Calculated properties

orthorhombic Au5SnY6 (space group No. 65), Vac_{Y}^{0} center (next to 7 Au, 1 Sn and 6 Y), 36-atom supercell | DFT (r2SCAN) | mean radial shift ⟨Δr⟩ of the defect's first neighbours (negative if inward): 0.003 Å | max. displacement of host atoms: 0.638 Å
PdAgO3 (space group Cmmm), neutral Ag-on-Pd antisite, 30-atom cell | DFT (r2SCAN) | mean radial shift ⟨Δr⟩ of the defect's first neighbours (negative if inward): 0.137 Å | max. displacement of host atoms: 0.227 Å
tetragonal AgCuZn2 (space group No. 119), Cu_{Ag}^{0} center, 36-atom supercell | DFT (r2SCAN) | mean radial shift ⟨Δr⟩ of the defect's first neighbours (negative if inward): -0.062 Å | max. displacement of host atoms: 0.089 Å
triclinic O9YZr4 (space group No. 1), Vac_{O}^{0} center (site 2 of 9), 28-atom supercell | DFT (r2SCAN) | mean radial shift ⟨Δr⟩ of the defect's first neighbours (negative if inward): -0.053 Å | max. displacement of host atoms: 0.241 Å
monoclinic PtRh2Y (space group No. 12), Vac_{Pt}^{0} center (site 2 of 2), 36-atom supercell | DFT (r2SCAN) | mean radial shift ⟨Δr⟩ of the defect's first neighbours (negative if inward): -0.023 Å | max. displacement of host atoms: 0.074 Å
Mn3WO6 (space group R-3), neutral W vacancy (site 2 of 2), 40-atom cell | DFT (r2SCAN) (remark: not the ground state) | mean radial shift ⟨Δr⟩ of the defect's first neighbours (negative if inward): 0.330 Å | max. displacement of host atoms: 0.500 Å
trigonal Ba3HfO9Sc2 (space group No. 164), Vac_{Ba}^{0} center (site 1 of 2), 30-atom supercell | DFT (r2SCAN) | mean radial shift ⟨Δr⟩ of the defect's first neighbours (negative if inward): 0.050 Å | max. displacement of host atoms: 0.118 Å
In3NPSb (space group Cm), neutral In vacancy (site 5 of 6), 36-atom cell | DFT (r2SCAN) (remark: doubtful: the result may have an error that comes from the set-up or the analysis) | mean radial shift ⟨Δr⟩ of the defect's first neighbours (negative if inward): 0.501 Å
orthorhombic SnZr2 (space group No. 62), Sn_{Zr}^{0} center (site 2 of 2), 24-atom supercell | DFT (r2SCAN) | mean radial shift ⟨Δr⟩ of the defect's first neighbours (negative if inward): 0.019 Å | max. displacement of host atoms: 0.220 Å
rhombohedral La3P2 (space group No. 166), Vac_{P}^{0} center, 35-atom supercell | DFT (r2SCAN) | mean radial shift ⟨Δr⟩ of the defect's first neighbours (negative if inward): 0.037 Å | max. displacement of host atoms: 0.046 Å
tetragonal Au4Ba2Ga3Sn (space group No. 115), Vac_{Ba}^{0} center, 30-atom supercell | DFT (r2SCAN) | mean radial shift ⟨Δr⟩ of the defect's first neighbours (negative if inward): -0.053 Å | max. displacement of host atoms: 0.148 Å
tetragonal Sn9SrY2 (space group No. 123), Vac_{Sn}^{0} center (site 4 of 4), 24-atom supercell | DFT (r2SCAN) | mean radial shift ⟨Δr⟩ of the defect's first neighbours (negative if inward): -0.013 Å | max. displacement of host atoms: 0.253 Å
tetragonal strontium metatantalate (SrTa2O6) (space group No. 123), Vac_{Ta}^{0} center, 36-atom supercell | DFT (r2SCAN) | mean radial shift ⟨Δr⟩ of the defect's first neighbours (negative if inward): -0.285 Å | max. displacement of host atoms: 1.516 Å
hexagonal BCo6Si2 (space group No. 189), Co_{Si}^{0} center, 27-atom supercell | DFT (r2SCAN) | mean radial shift ⟨Δr⟩ of the defect's first neighbours (negative if inward): -0.004 Å | max. displacement of host atoms: 0.240 Å
rhombohedral N8Sc5Ti3 (space group No. 166), Vac_{N}^{0} center (next to 4 Sc and 2 Ti), 32-atom supercell | DFT (r2SCAN) | mean radial shift ⟨Δr⟩ of the defect's first neighbours (negative if inward): 0.061 Å | max. displacement of host atoms: 0.108 Å
tetragonal BiSb2Sc4 (space group No. 122), Vac_{Sc}^{0} center, 28-atom supercell | DFT (r2SCAN) | mean radial shift ⟨Δr⟩ of the defect's first neighbours (negative if inward): -0.023 Å | max. displacement of host atoms: 0.226 Å